Formula, Space group, Case, Theory, Surface energy [J/m2]
Sr-Pt-Ga compound SrPt4Ga2, P42/mnm, "(001) face, t_film = 4.0 Å", r²SCAN, 1.34